Calculations on a Ta-for-Pb substitution (Ta_Pb) in macedonite (lead titanate) with r2SCAN yield a Bader charge of the Ta atom in charge state +3 of 3.08 e. With r2SCAN, we obtain for interstitial Ta in alpha-Al2O3 (R-3c) (remark: the guest may have taken a host atom's site) a Bader charge of the Ta atom in charge state +5 of 3.06 e and a Bader charge of the Ta atom in charge state +4 of 2.59 e. Calculations on a Ta-for-Ga substitution (Ta_Ga) in monoclinic Al7GaN8 (Cm) (atomically ordered alloy) with r2SCAN yield a Bader charge of the Ta atom in charge state +2 of 2.55 e, a Bader charge of the Ta atom in charge state +1 of 2.20 e, a Bader charge of the Ta atom in charge state 0 of 1.81 e and a Bader charge of the Ta atom in charge state -1 of 1.36 e. With r2SCAN, we obtain for a Ta-for-Zn substitution (Ta_Zn) in wurtzite zinc oxide a Bader charge of the Ta atom in charge state +3 of 2.85 e. Calculations on a Ta-for-Ge substitution (Ta_Ge) in orthorhombic germanium selenide with r2SCAN+rVV10 yield a Bader charge of the Ta atom in charge state +3 of 1.81 e, a Bader charge of the Ta atom in charge state +1 of 1.48 e, a Bader charge of the Ta atom in charge state 0 of 1.32 e, a Bader charge of the Ta atom in charge state -1 of 1.32 e and a Bader charge of the Ta atom in charge state -2 of 1.26 e. Calculations on interstitial Ta in anatase TiO2 (I41/amd) with r2SCAN yield a Bader charge of the Ta atom in charge state +5 of 2.91 e and a Bader charge of the Ta atom in charge state +3 of 2.49 e. With r2SCAN, we obtain for a Ta interstitial defect (Ta_i) in zinc-blende aluminum arsenide (F-43m) a Bader charge of the Ta atom in charge state +2 of 0.59 e, a Bader charge of the Ta atom in charge state +1 of 0.23 e and a Bader charge of the Ta atom in charge state 0 of -0.09 e. Calculations on a Ta-for-Hf substitution (Ta_Hf) in 1T-hafnium disulfide (P-3m1) with r2SCAN+rVV10 yield a Bader charge of the Ta atom in charge state +1 of 2.27 e and a Bader charge of the Ta atom in charge state -1 of 1.98 e.